SiH$_{2}$Cl$_{2}$ on the GaAs(100) 2×2 reconstruction, As-dimer terminated, one H per dimer, coverage 0.78 per nm², intact by RPBE-D3//r2SCAN+rVV10 (remark: not checked against measurements) -> adsorption energy (negative if bound) -0.39 eV
iodine adatom on Si-terminated PtSi(011) (lattice axes b < a < c) bearing 15.8 preadsorbed Si atoms per square nanometre, 1.58 nm² cell by RPBE//rev-vdW-DF2 (remark: the same calculation in rev-vdW-DF2 missed its lab check on clean surfaces; the surface itself rearranges; the layer rearranges into a lower form than its reference; the search may have missed a lower arrangement of the layer) -> adsorption energy (negative if bound) -2.27 eV, change in adsorption energy from the clean surface (positive if weaker) 0.04 eV
SiH$_{2}$Cl$_{2}$ adsorbate on a hydroxylated monoclinic ZrO$_{2}$(001) surface with a bridging OH coverage of 7.5 per nm², coverage 0.93 per nm², intact by rev-vdW-DF2//r2SCAN+rVV10 (remark: not checked against measurements; partly dissociated, with a bond stretched by over 18%) -> adsorption energy (negative if bound) -1.61 eV
CO adsorbed on zinc-blende ZnS(110), with one H2S for each top Zn, a third of them split into SH and H, coverage 0.82 per nm², intact by ωB97M-V//r2SCAN+rVV10 (remark: not checked against measurements; the surface is metastable, as it has a lower form) -> adsorption energy (negative if bound) -0.20 eV
HBr adsorbed on chlorinated α-Al2O3(0001), with 5.1 terminal Cl and 5.1 bridging OH per nm², coverage 0.73 per nm², intact by RPBE-D3//r2SCAN+rVV10 (remark: not checked against measurements) -> adsorption energy (negative if bound) -0.06 eV
N$_{2}$ adsorbed on Cl-precovered Ir(111) with 7.8 Cl atoms per nm², 1.03 nm² cell by rev-vdW-DF2 (remark: this method missed its lab check on clean surfaces; the layer rearranges into a higher form than its reference, and a lower one may exist; the search may have missed a lower arrangement of the layer) -> adsorption energy (negative if bound) -0.26 eV, change in adsorption energy from the clean surface (positive if weaker) 0.37 eV
Mo(C$_{6}$H$_{6}$)$_{2}$ at Si-terminated MoSi$_{2}$(112) (tetragonal polymorph) precovered by 3.6 N(CH$_{3}$)$_{2}$ per nm², 1.65 nm² cell by optB88-vdW//rev-vdW-DF2 (remark: the same calculation in rev-vdW-DF2 missed its lab check on clean surfaces) -> adsorption energy (negative if bound) -0.94 eV, change in adsorption energy from the clean surface (positive if weaker) 0.21 eV
SiH2(NHtBu)2 adsorbed on Si(111), with one Cl on each top Si atom, coverage 0.65 per nm², intact by r2SCAN+rVV10 (remark: not checked against measurements) -> adsorption energy (negative if bound) -0.51 eV
(EtCp)2Ru adsorbed on clean Pd(111), coverage 0.95 per nm², intact by vdW-DF2 (remark: the same calculation in r2SCAN+rVV10 missed its lab check; partly dissociated, with a bond stretched by over 18%) -> adsorption energy (negative if bound) -0.46 eV
AlH(CH$_{3}$)$_{2}$* on Al/Sc-terminated Al$_{3}$Sc(111) precovered with 8.6 CH$_{3}$/nm², 1.16 nm² cell by RPBE//rev-vdW-DF2 (remark: the same calculation in rev-vdW-DF2 missed its lab check on clean surfaces) -> adsorption energy (negative if bound) 0.03 eV
SiH(NMe2)3 adsorbed on fluorinated rutile SnO2(110), with 4.7 terminal F and 4.7 bridging F per nm², coverage 0.78 per nm², intact by r2SCAN+rVV10 (remark: not checked against measurements; the gap nearly closes, so it's sensitive to the cell and method; depends on the slab's thickness; at best metastable, as a reacted form is lower in r2SCAN+rVV10) -> adsorption energy (negative if bound) -1.49 eV
Al(C2H5)2Cl adsorbed on Al-terminated D023-ZrAl3(110) by rev-vdW-DF2 (remark: this method missed its lab check; some starts fell apart, so it may be short-lived) -> adsorption energy (negative if bound) -1.64 eV, formation energy (against Al(s), CH4(g), HCl(g) and H2(g)) 0.09 eV